Compound & Space group & System & Functional & Local moment on the solute [μB] & Change in the total moment from the defect [μB] \\
\hline
face-centered cubic Au & - & substitutional Ti & RPBE & 0.0 & 0.0 \\
hcp Co & - & Nb–vacancy pair, in the energetically most favorable arrangement on its migration route & RPBE & -0.6 & -5.5 \\
Ni & Fm-3m & Pt on Ni's site next to a vacancy of Ni, in the lowest form on its migration path & RPBE & 0.3 & -1.0 \\
ferrite (Fe) & - & substitutional S & RPBE & 0.1 & -0.2 \\
Ag & Fm-3m & Nb on Ag's site & r2SCAN & 1.7 & 2.5 \\
alpha-Ti & P63/mmc & In on Ti's site next to a vacancy of Ti, in the lowest form on its migration path & RPBE & 0.0 & 0.0 \\